Computed values

Sc2SbP (P63/mmc, no. 194) / DFT-LDA / N(E) within ~0.2 eV of E_F 0.487 states/eV per atom
Ni2RuW (I-4m2, no. 119) / r2SCAN meta-GGA / N(E) within ~0.2 eV of E_F 0.791 states/eV per atom / ⟨v_F⟩ 3.030 10⁵ m/s
TaSi2C3 (P3m1, no. 156), with the lattice vectors of TiSi2C3 / DFT (PBEsol) / N(E) within ~0.2 eV of E_F 0.388 states/eV per atom
CaF2-type nickel disilicide / vdW-DF2 / N(E) within ~0.2 eV of E_F 0.328 states/eV per atom / ⟨v_F⟩ 7.421 10⁵ m/s
ZnRh2Nb (P4/mmm, no. 123), with the lattice vectors of MoRh2Zn / DFT (PBEsol) / N(E) within ~0.2 eV of E_F 0.699 states/eV per atom / ⟨v_F⟩ 5.609 10⁵ m/s / polarization-averaged intraband plasma energy 7.180 eV / bare in-plane plasma frequency ω_p,ab 7.178 eV / ħω_p,c 7.185 eV / direction-averaged ρλ 6.206 10⁻¹⁶ Ω m²
BaSr2Mg (P4mm), on the lattice of BaSr2Zn / r2SCAN meta-GGA / N(E) within ~0.2 eV of E_F 1.062 states/eV per atom / ⟨v_F⟩ 2.605 10⁵ m/s / polarization-averaged intraband plasma energy 2.692 eV / bare in-plane plasma frequency ω_p,ab 2.684 eV / ħω_p,c 2.709 eV / direction-averaged ρλ 24.87 10⁻¹⁶ Ω m²
W3MoTa6 (Amm2, no. 38) / DFT (PBEsol) / N(E) within ~0.2 eV of E_F 0.825 states/eV per atom
Zn2AgV (P4/mmm, no. 123) / HSE06 hybrid DFT / N(E) within ~0.2 eV of E_F 0.381 states/eV per atom / ⟨v_F⟩ 5.607 10⁵ m/s
Al2RhNi (Fm-3m, no. 225) / rSCAN / N(E) within ~0.2 eV of E_F 0.589 states/eV per atom / ⟨v_F⟩ 5.061 10⁵ m/s
Ca2Rh3As (R-3m) / DFT (PBEsol) / N(E) within ~0.2 eV of E_F 0.526 states/eV per atom
NbMo2Al (Ama2) / SCAN / N(E) within ~0.2 eV of E_F 0.634 states/eV per atom
Hf4N (Pm-3m, no. 221) / HSE03 / N(E) within ~0.2 eV of E_F 0.825 states/eV per atom
ZrHf3C2S2 (P3m1, no. 156) / DFT-LDA / N(E) within ~0.2 eV of E_F 0.195 states/eV per atom
Co3Ba2S5 (Cmmm, no. 65) / HSE06 hybrid DFT (remark: not the ground state) / N(E) within ~0.2 eV of E_F 0.151 states/eV per atom / spin polarization near the Fermi level -20.43 % / largest local spin magnetic moment μ_spin 2.492 Bohr magnetons
AgNb5 (Cmmm, no. 65), -3% [100] uniaxial strain / r2SCAN meta-GGA / N(E) within ~0.2 eV of E_F 0.953 states/eV per atom / elastic strain energy 7.025 meV per atom / uniaxial tensile stress (negative in compression) -4.307 GPa
Zn4CuNi2 (I4/mmm, no. 139) / DFT (PBEsol) / N(E) within ~0.2 eV of E_F 0.328 states/eV per atom / shear modulus (VRH average) 35.46 GPa / Young's modulus E in the Hill approximation 97.79 GPa / elastic stiffness c11 141.1 GPa / elastic stiffness c12 135.2 GPa / elastic stiffness c13 122.0 GPa
Ga3AuCa2 (Cm, no. 8), -2.4% [001] uniaxial strain / r2SCAN meta-GGA / N(E) within ~0.2 eV of E_F 0.343 states/eV per atom / elastic strain energy 3.126 meV per atom / uniaxial tensile stress (negative in compression) -2.187 GPa
Mg2La (Fd-3m) / PBEsol+SOC (remark: doubtful) / N(E) within ~0.2 eV of E_F 0.970 states/eV per atom
Zn2AgMg (I4/mmm, no. 139) / rSCAN / N(E) within ~0.2 eV of E_F 0.244 states/eV per atom / ⟨v_F⟩ 10.82 10⁵ m/s
Nb8Ag (I4/mmm), +1% biaxial strain in the (001) plane / r2SCAN meta-GGA / N(E) within ~0.2 eV of E_F 0.943 states/eV per atom / elastic strain energy 2.623 meV per atom / mean biaxial stress (tension positive) 2.177 GPa
C11b AlCr2, +1% [100] uniaxial strain / r2SCAN meta-GGA / N(E) within ~0.2 eV of E_F 0.790 states/eV per atom / ⟨v_F⟩ 2.963 10⁵ m/s / elastic strain energy 1.172 meV per atom / uniaxial tensile stress (negative in compression) 2.967 GPa
W4Mo3 (R-3m) / AM05 / N(E) within ~0.2 eV of E_F 0.507 states/eV per atom
Zr2BiSb (R3m), -2.25% uniaxial strain along [0001] / r²SCAN+SOC / N(E) within ~0.2 eV of E_F 0.284 states/eV per atom / ⟨v_F⟩ 2.829 10⁵ m/s
LiAuCa (Imm2, no. 44), P = 1.5 GPa / DFT (PBEsol) / N(E) within ~0.2 eV of E_F 0.474 states/eV per atom